DFT results

[r²SCAN] Y in place of Ti at the interface of TiSi(001) on Si(111), 1.95×10¹⁴ per cm² (remark: an idealized interface; this method failed its lab check): barrier height for electrons (ΦB,n) = 0.31 eV, φB,p = 0.46 eV
[r²SCAN+rVV10] W(110) bonded to WO3(001): separation between the metal and substrate slabs = 1.04 Å
[r²SCAN+rVV10] Cmc2_1 SrBi2Ta2O9(100) deposited on I-42m Ag2ZnSnS4(001): interfacial work of separation = 0.51 J/m², minimum atom–atom distance between film and substrate = 2.49 Å, interface dipole barrier = 0.28 eV
[r²SCAN+rVV10 with HSE06 band edges] R-3m PdCoO2(0001) on Fm-3m NaH(100) (remark: this method failed a lab check: a barrier's change between two metals on one substrate): electron injection barrier = 0.50 eV, hole injection barrier = 4.40 eV